Computed values

GFN1-xTB (tight binding) gives Co₃PtSi₄ (R3) a volume of 12.6 Å³ per atom.